First-principles data

| crystal | symmetry | system | experiment | theory | remark | result |
|---|---|---|---|---|---|---|
| NiPd5 | #12 | - | - | EAM (force field) | - | Hill-averaged shear modulus GH 51.96 GPa; E_VRH 142.9 GPa; Poisson's ratio (Hill) 0.375; longitudinal sound speed in the polycrystalline material 4.758 km/s; polycrystalline transverse sound velocity 2.128 km/s; Debye temperature from elastic constants 294.8 K |
| neptunium diantimonide | #129 | - | - | PET-OMat-S (machine-learned potential) | not the ground state | Hill-averaged shear modulus GH 32.32 GPa; E_VRH 83.18 GPa; elastic stiffness coefficient c11 112.9 GPa; elastic stiffness coefficient c12 71.66 GPa; elastic stiffness coefficient c13 32.97 GPa; elastic stiffness coefficient c33 96.78 GPa |
| Ba2Sr2LiZn | #38 | - | - | PET-OMat-S (machine-learned potential) | - | Hill-averaged shear modulus GH 6.49 GPa; E_VRH 16.29 GPa; Poisson's ratio (Hill) 0.255; longitudinal sound speed in the polycrystalline material 2.468 km/s; polycrystalline transverse sound velocity 1.417 km/s; Debye temperature from elastic constants 132.0 K |
| Sc2Pt2Ge3 | #63 | - | - | PET-OMat-S (machine-learned potential) | - | Hill-averaged shear modulus GH 39.07 GPa; E_VRH 105.5 GPa; Poisson's ratio (Hill) 0.351; longitudinal sound speed in the polycrystalline material 4.306 km/s; polycrystalline transverse sound velocity 2.064 km/s; Debye temperature from elastic constants 263.4 K |
| ordered GaP0.8As0.2 | #166 | - | - | MACE-MPA-0 (machine-learned potential) | - | Hill-averaged shear modulus GH 45.79 GPa; E_VRH 116.6 GPa; elastic stiffness coefficient c11 146.0 GPa; elastic stiffness coefficient c12 54.53 GPa; elastic stiffness coefficient c13 60.30 GPa; elastic stiffness coefficient c33 128.7 GPa |
| ordered Mg0.2Zn0.8S0.2Se0.8 | #160 | - | - | MACE-MPA-0 (machine-learned potential) | - | Hill-averaged shear modulus GH 24.58 GPa; E_VRH 64.29 GPa; elastic stiffness coefficient c11 95.22 GPa; elastic stiffness coefficient c12 38.54 GPa; elastic stiffness coefficient c13 32.04 GPa; elastic stiffness coefficient c33 105.9 GPa |
| Sr2LuFeO6 | #225 | - | - | DFT-PBEsol | - | Hill-averaged shear modulus GH 75.70 GPa; E_VRH 195.9 GPa; elastic stiffness coefficient c11 302.1 GPa; elastic stiffness coefficient c12 87.18 GPa; elastic stiffness coefficient c44 59.69 GPa; highest spin magnetic moment among all atomic sites 2.337 μB |
| Pb3HgTe4 | C2/c | P1 order with 42% unlike pairs | - | GFN1-xTB (tight binding) | - | Hill-averaged shear modulus GH 40.88 GPa; E_VRH 105.8 GPa; maximum zone-centre vibrational frequency of the computational cell 156.3 cm-1; configurational energy (C2/m ordering taken as zero) -1.227 meV/atom; Poisson's ratio (Hill) 0.294; longitudinal sound speed in the polycrystalline material 3.865 km/s |
| Na2InBiI6 | #146 | - | - | PET-OMat-S (machine-learned potential) | - | Hill-averaged shear modulus GH 4.39 GPa; E_VRH 11.77 GPa; elastic stiffness coefficient c11 17.34 GPa; elastic stiffness coefficient c12 9.29 GPa; elastic stiffness coefficient c13 9.81 GPa; elastic stiffness coefficient c33 17.90 GPa |
| Sr3MgO4 | #221 | - | - | PBEsol+U | - | Hill-averaged shear modulus GH 65.13 GPa; E_VRH 161.0 GPa; elastic stiffness coefficient c11 199.1 GPa; elastic stiffness coefficient c12 52.86 GPa; elastic stiffness coefficient c44 60.29 GPa |
| KB2SbO6 | #148 | - | - | optB88-vdW | - | Hill-averaged shear modulus GH 37.69 GPa; E_VRH 95.40 GPa; elastic stiffness coefficient c11 184.3 GPa; elastic stiffness coefficient c12 40.90 GPa; elastic stiffness coefficient c13 44.39 GPa |
| SrPd3Li2 | #191 | - | - | PET-OMat-S (machine-learned potential) | - | Hill-averaged shear modulus GH 30.57 GPa; E_VRH 79.08 GPa; elastic stiffness coefficient c11 124.1 GPa; elastic stiffness coefficient c12 50.52 GPa; elastic stiffness coefficient c13 33.79 GPa; elastic stiffness coefficient c33 97.23 GPa |
| Cr2PtB2 | #71 | - | - | MACE-MPA-0 (machine-learned potential) | not the ground state; doubtful: the cell is unstable against strain in DFT | Hill-averaged shear modulus GH 75.08 GPa; E_VRH 203.9 GPa; Poisson's ratio (Hill) 0.358; longitudinal sound speed in the polycrystalline material 5.706 km/s; polycrystalline transverse sound velocity 2.685 km/s; Debye temperature from elastic constants 414.5 K |
| ordered Tl2Cd0.5Hg0.5S2 | #10 | - | - | PET-OMAD-S (machine-learned potential) | - | Hill-averaged shear modulus GH 10.77 GPa; E_VRH 27.35 GPa; Poisson's ratio (Hill) 0.269; longitudinal sound speed in the polycrystalline material 2.073 km/s; polycrystalline transverse sound velocity 1.165 km/s; Debye temperature from elastic constants 129.7 K |
| Se2Br | #12 | constrained to the Se2Cl lattice | - | rev-vdW-DF2 | - | Hill-averaged shear modulus GH 14.99 GPa; E_VRH 39.78 GPa; Poisson's ratio (Hill) 0.327 |
| Zr3MoC4 | #139 | - | - | PET-OMAD-S (machine-learned potential) | - | Hill-averaged shear modulus GH 154.0 GPa; E_VRH 380.4 GPa; elastic stiffness coefficient c11 506.9 GPa; elastic stiffness coefficient c12 109.8 GPa; elastic stiffness coefficient c13 98.11 GPa; elastic stiffness coefficient c33 525.6 GPa |
| Mn2Fe3Co2 | #107 | - | - | MEAM (force field) | - | Hill-averaged shear modulus GH 54.92 GPa; E_VRH 148.9 GPa; elastic stiffness coefficient c11 265.1 GPa; elastic stiffness coefficient c12 99.08 GPa; elastic stiffness coefficient c13 152.3 GPa; elastic stiffness coefficient c33 208.2 GPa |
| Ni7Li3 | C2/m | - | - | MACE-MPA-0 (machine-learned potential) | - | Hill-averaged shear modulus GH 43.91 GPa; E_VRH 117.1 GPa; Poisson's ratio (Hill) 0.333; longitudinal sound speed in the polycrystalline material 5.213 km/s; polycrystalline transverse sound velocity 2.606 km/s; Debye temperature from elastic constants 390.4 K |
| ordered ZnS0.75Se0.25 | #115 | - | - | Stillinger-Weber (force field) | - | Hill-averaged shear modulus GH 27.29 GPa; E_VRH 73.66 GPa; elastic stiffness coefficient c11 118.2 GPa; elastic stiffness coefficient c12 57.59 GPa; elastic stiffness coefficient c13 67.05 GPa; elastic stiffness coefficient c33 114.5 GPa |
| ordered Hf0.25Zr0.75O2 | #21 | - | - | MACE-MPA-0 (machine-learned potential) | - | Hill-averaged shear modulus GH 35.00 GPa; E_VRH 97.71 GPa; Poisson's ratio (Hill) 0.396; longitudinal sound speed in the polycrystalline material 6.120 km/s; polycrystalline transverse sound velocity 2.542 km/s; Debye temperature from elastic constants 348.6 K |
| BeHgZn3Se5 | #21 | C2 ordering, 40% unlike pairs | - | PET-OMat-S (machine-learned potential) | - | Hill-averaged shear modulus GH 26.03 GPa; E_VRH 67.50 GPa; maximum zone-centre vibrational frequency of the computational cell 470.3 cm-1; Poisson's ratio (Hill) 0.296; longitudinal sound speed in the polycrystalline material 3.991 km/s; polycrystalline transverse sound velocity 2.147 km/s |
| GeSi5C6 | #115 | constrained to the SnSi5C6 lattice | - | GFN1-xTB (tight binding) | - | Hill-averaged shear modulus GH 131.2 GPa; E_VRH 318.9 GPa; elastic stiffness coefficient c11 384.9 GPa; elastic stiffness coefficient c12 49.49 GPa; elastic stiffness coefficient c13 124.8 GPa |
| barium titanate | #221 | constrained to the BaTaO3 lattice | unstrained BaTiO3 (cubic, Pm-3m): Young's modulus 120 GPa (ceramic, above Tc), C11 214 GPa, C12 140 GPa, C44 119 GPa; unstrained BaTiO3 (tetragonal, P4mm): shear modulus 67 GPa (293 K, polycrystal average from single-crystal data) | WC | - | Hill-averaged shear modulus GH 99.96 GPa; E_VRH 240.8 GPa; elastic stiffness coefficient c11 240.3 GPa; elastic stiffness coefficient c12 83.40 GPa; elastic stiffness coefficient c44 117.5 GPa |
| BaRhO6Br | #149 | - | - | DFT-r2SCAN | - | Hill-averaged shear modulus GH 43.23 GPa; E_VRH 113.7 GPa; elastic stiffness coefficient c11 205.6 GPa; elastic stiffness coefficient c12 101.0 GPa; elastic stiffness coefficient c13 52.31 GPa; elastic stiffness coefficient c33 135.8 GPa |
| YMnNiP2 | #119 | - | - | MACE-MPA-0 (machine-learned potential) | - | Hill-averaged shear modulus GH 72.30 GPa; E_VRH 179.8 GPa; elastic stiffness coefficient c11 237.3 GPa; elastic stiffness coefficient c12 76.12 GPa; elastic stiffness coefficient c13 72.12 GPa; elastic stiffness coefficient c33 156.5 GPa |
| YZnSb | #194 | - | - | PET-OMAD-S (machine-learned potential) | - | Hill-averaged shear modulus GH 14.05 GPa; E_VRH 39.28 GPa; elastic stiffness coefficient c11 86.94 GPa; elastic stiffness coefficient c12 79.92 GPa; elastic stiffness coefficient c13 44.14 GPa; elastic stiffness coefficient c33 78.55 GPa |
| Heusler TiFe2Si | - | - | - | PET-OMat-S (machine-learned potential) | - | Hill-averaged shear modulus GH 146.6 GPa; E_VRH 362.9 GPa; elastic stiffness coefficient c11 441.2 GPa; elastic stiffness coefficient c12 125.1 GPa; elastic stiffness coefficient c44 139.4 GPa; Poisson's ratio (Hill) 0.238 |
| ordered Co2Si0.5Ge0.5 | #26 | constrained to the Ru4SiGe lattice | - | MACE-MPA-0 (machine-learned potential) | - | Hill-averaged shear modulus GH 32.05 GPa; E_VRH 80.77 GPa; Poisson's ratio (Hill) 0.260; longitudinal sound speed in the polycrystalline material 3.801 km/s; polycrystalline transverse sound velocity 2.165 km/s; Debye temperature from elastic constants 300.0 K |
| MgCuAgI4 | #39 | - | - | PET-OMat-S (machine-learned potential) | - | Hill-averaged shear modulus GH 6.71 GPa; E_VRH 17.36 GPa; maximum zone-centre vibrational frequency of the computational cell 249.0 cm-1; configurational energy (I-4 ordering taken as zero) 2.739 meV/atom; Poisson's ratio (Hill) 0.294; longitudinal sound speed in the polycrystalline material 2.236 km/s |
| Y6CdIn5 | #65 | - | - | MACE-MPA-0 (machine-learned potential) | - | Hill-averaged shear modulus GH 21.62 GPa; E_VRH 57.83 GPa; Poisson's ratio (Hill) 0.337; longitudinal sound speed in the polycrystalline material 3.744 km/s; polycrystalline transverse sound velocity 1.855 km/s; Debye temperature from elastic constants 207.0 K |
| MgCo4Zn3 | P4/mmm | - | - | DFT-PBEsol | doubtful: the cell is unstable against strain in DFT | Hill-averaged shear modulus GH 47.77 GPa; E_VRH 129.2 GPa; elastic stiffness coefficient c11 184.3 GPa; elastic stiffness coefficient c12 148.5 GPa; elastic stiffness coefficient c13 124.0 GPa; elastic stiffness coefficient c33 162.4 GPa |
| TaRuCoNi | #47 | - | - | MACE-MPA-0 (machine-learned potential) | - | Hill-averaged shear modulus GH 118.6 GPa; E_VRH 306.7 GPa; Poisson's ratio (Hill) 0.293; longitudinal sound speed in the polycrystalline material 5.681 km/s; polycrystalline transverse sound velocity 3.073 km/s; Debye temperature from elastic constants 431.9 K |